First-principles data

crystal & space group & theory & result \\
\hline
orthorhombic Cu2Pd10La & Fmmm, No. 69 & r²SCAN & volume per atom 15.9 Å^3/atom \\
tetragonal Ag3TlCs2Cl6 & P4/mmm, No. 123 & HSE06 & calculated energy band gap 1.99 eV \\
tetragonal InZr2Hf & P4/mmm, No. 123 & r²SCAN & ρλ along the worst axis 14.8 ×10⁻¹⁶ Ω m² \\
hexagonal AlMgCe3S7 & P63, No. 173 & r²SCAN & on-site magnetic moment m_Ce 0.99 μB \\